Calculated properties

Calculations on a freestanding sheet of monoclinic WMoS3Se (P2/m, #10) (2-layer slab) with rVV10 yield an electron affinity of 4.58 eV.
Calculations on a sheet of SnTeS4 (C2/m) (5 layers) with r2SCAN+D3(BJ) (remark: doubtful: the cell may not be fully relaxed) yield an electron affinity of 5.19 eV.